CeRuAsN (P4/nmm, #129) was studied in r2SCAN, where its bulk modulus B$_{0}$ equals 101 GPa.
the Na$_{2}$BaSi$_{4}$ (110) surface (Ima2, #46) was studied in r2SCAN (remark: perhaps lowered by a distortion), where its surface energy equals 0.47 J/m².
the Sc$_{6}$CN$_{2}$ (10$\bar{1}$) surface (C2/m, #12) was studied in r2SCAN, where its work function equals 3.39 eV.
Within r2SCAN, TmN (Fm-3m) (remark: 4f levels left out) is found to have a theoretical energy gap of 0.51 eV.
Within r2SCAN, the Tb$_{2}$Ni$_{2}$Al (001) surface (Immm, #71) (spin polarisation off) is found to have a work function of 2.37 eV.
Within r2SCAN+rVV10, the (102) surface of Ga4GeSb2Te (I-42m) is found to have an ionization potential (IP) of 4.79 eV.
Within r2SCAN+rVV10, a neutral Cd vacancy in HgCd4Te5 (R3m) is found to have a change in total cell magnetization due to one vacancy of 0.00 μB.
Within r2SCAN+rVV10, Pr4EuN5 (R-3m) is found to have a mean atomic volume of 17.3 A^3/atom.
Within r2SCAN, BaTa$_{2}$Nb$_{2}$O$_{6}$ (P4/mmm, #123) is found to have a ρ of 9.05 g/cm³, a formation energy ΔE$_{cp}$ relative to the most competing phases of 10 meV atom⁻¹, a cohesive energy (E$_{coh}$) of 7.03 eV per atom and a density of states at the Fermi level of 0.18 per eV per atom.
ordered Mn$_{3}$Ge$_{0.5}$Si$_{0.5}$ (C2/m, #12) was studied in r2SCAN, where its bulk modulus B$_{0}$ equals 63 GPa.
Within r2SCAN, Ca$_{3}$Zr$_{2}$O$_{7}$ (Cmc2$_{1}$, #36) is found to have an electron polaron level below the CBM of 0.91 eV, an electron self-trapping energy of 0.18 eV and a self-trapping energy E$_{ST}$ of an electron polaron on a metal or metalloid atom of 0.18 eV.
Within r2SCAN+rVV10, a neutral missing Ag atom in AgCdInS$_{3}$ (Cm, #8) is found to have a change in total cell magnetization due to one vacancy of 0.00 μB.
Mn$_{5}$Ge (P$\bar{3}$m1, #164) was studied in r2SCAN, where its total magnetic moment per atom equals 0.58 μB per atom.
Ni5Ga6 (Immm) was studied in r2SCAN, where its crystal elongation from the Wulff construction equals 1, its Wulff shape flatness equals 1.01, its largest {hkl} Wulff area fraction equals 45 %, its weighted surface energy of the Wulff shape equals 1.279 J/m², its E$_{form}$ (5 nm NP) equals -0.241 eV per atom and its Wadell sphericity of the Wulff polyhedron equals 0.94.
Pb on Ca's site in CaZnOS (P63mc) was studied in r2SCAN, against HSE06's band edges, where its donor transition level below the conduction band minimum equals 3.31 eV, its energy separation between the deepest defect level and the nearest band edge equals 0.73 eV, its defect PL peak position equals 2.74 eV and its classical carrier capture barrier ΔE$_{b}$ equals 3.29 eV.
Within the study of a defect (r2SCAN, against HSE06's band edges), a substitutional Pd impurity at the Ni site in Mg$_{2}$Ni$_{3}$O$_{8}$ (C2/m, #12) is found to have a defect formation energy at mid-gap under the most favorable growth conditions of 0.21 eV.
Within r2SCAN+rVV10, AuGeTe (Pmn2$_{1}$, #31) is found to have a total magnetic moment per atom of 0.00 μB per atom.
The (110) surface of C15 HfW2 (Fd-3m) was studied in the study of adsorption in HSE06+D4 (starting from r2SCAN's structures), where its energy of adsorption of nitrogen from D4-corrected HSE06 equals -3.60 eV, its energy of adsorption of oxygen from D4-corrected HSE06 equals -3.18 eV and its nitrogen adsorption energy minus oxygen adsorption energy using HSE06 with the D4 dispersion correction equals -0.423 eV.
Within r2SCAN, CuGa$_{2}$AsSe$_{2}$ (I$\bar{4}$m2, #119) is found to have a mean atomic volume of 22.1 A^3/atom.
the Sc$_{2}$CuSb$_{4}$ (001) surface (P$\bar{4}$m2, #115) (slab: large) was studied in RPBE, where its ΔE_O (RPBE) equals -0.716 eV.
Within PBE0, Sr3AgMg8(PO4)8 (P-1) is found to have a formation energy from the elements of -2.69 eV per atom.
The (100) surface of YZnAsO (P4/nmm) (against: CdTe) was studied in HSE06, as a correction to r2SCAN+rVV10, where its HSE06 ionisation potential (IP) equals 4.17 eV and its electron affinity (EA) from the HSE06 hybrid functional equals 2.36 eV.
Within r2SCAN, the V$_{2}$B$_{3}$ (170) surface (Cmcm, #63) is found to have a work function of 4.70 eV.
Within r2SCAN, the UMoC$_{2}$ (103) surface (Pnma, #62) is found to have a surface energy of 2.42 J/m².
the USbAs (110) surface (P4/nmm, #129) was studied in r2SCAN+rVV10, where its surface energy equals 1.02 J/m².
Experiment gives Mo2N (phase not stated) a work function of 5.33 eV. The (10$\bar{1}$0) surface plane of Mo$_{2}$N (dimolybdenum nitride) (P6$_{3}$/mmc, #194) was studied in r2SCAN, where its work function equals 4.67 eV.
The (111) surface of La3YO6 (Ia-3) was studied in r2SCAN, where its surface energy equals 0.78 J/m².
Within r2SCANh, Ag$_{18}$In$_{8}$GaAl$_{9}$O$_{36}$ (P$\bar{3}$m1, #164) is found to have a theoretical electronic band gap E$_{g}$ with SOC included of 1.97 eV, a ρ of 6.87 g/cm³ and a formation energy ΔE$_{cp}$ relative to the most competing phases of 89 meV atom⁻¹.
Within r2SCAN, the Zr$_{2}$IrZn (110) surface (Fm$\bar{3}$m, #225) is found to have a surface energy of 1.27 J/m².
Within r2SCAN, Ta$_{4}$Nb$_{5}$ (I4/mmm, #139) is found to have a bulk modulus B$_{0}$ of 188 GPa.
When LaAlO3 (amorphous) is measured, the band gap is 5.6 eV. cubic LaAlO3 (Pm-3m) was studied in G₀W₀@r2SCAN, where its theoretical E$_{g}$ (G0W0) equals 5.32 eV.
In6WO12 (R-3) was studied in HSE06 with spin-orbit coupling where it matters, at 300 K, where its density of states effective mass for electrons m$_{de}$ with the HSE06 hybrid functional equals 0.28 mₑ.